Computed values

r²SCAN+rVV10 run on Ga3Bi5 (C2/m) finished: formation energy = 0.01 eV/atom
r²SCAN+rVV10 run on CaGeBi2 (I-42d), (110) surface finished: work function = 4.32 eV
r²SCAN+U run on Lu2MnO4 (Pbca) finished: volume = 12.3 Å³/atom
DFT-r2SCAN run on CuNiS4 (P21/c) finished: volume = 15.6 Å³/atom
DFT-r2SCAN run on CoRu (P63/mmc) finished: formation energy = 0.23 eV/atom
DFT-r2SCAN run on BaV3Rh5 (P21/m) (remark: the magnetic order is undecided) finished: net magnetic moment = 0.19 μB/atom
DFT-HSE06 run on Mg4Si2O7(NH2)(OH) (Cm) finished: calculated band gap = 5.50 eV
a learned potential, on a structure that the potential relaxed and DFT didn't run on Nb6Si (Pmmn) finished: volume by a learned potential, on a structure that it relaxed and DFT didn't = 17.84 Å³ per atom, formation energy by a learned potential, on a structure that it relaxed and DFT didn't = 0.003 eV per atom, energy above rivals by a learned potential, on a structure that it relaxed and DFT didn't = 277 meV per atom
DFT-r2SCAN run on CeFeAl3Si (P21/m) finished: bulk modulus = 83 GPa
r²SCAN+U run on BeMn2F6 (I41/acd) finished: formation energy = -3.10 eV/atom
DFT-r2SCAN run on Hf2Mn2Fe2Si5 (Ibam) finished: volume = 13.6 Å³/atom
r²SCAN+rVV10 run on LaBi3O6 (I-42m) finished: formation energy = -1.97 eV/atom
r²SCAN+U run on CaMn2F6 (I4/mmm) finished: density = 4.01 g/cm³
r²SCAN+rVV10 run on VPt2Sb3 (R-3) finished: density = 9.91 g/cm³, energy above competing phases = 328 meV/atom, cohesive energy = 4.47 eV/atom, states at Fermi level = 0.58 per eV per atom
DFT-HSE06 run on K2VO2S (Cmcm) finished: calculated band gap = 2.41 eV
r²SCAN+rVV10 run on (31-1)-oriented GaSn3Sb surface (C2/m) finished: surface energy = 0.75 J/m2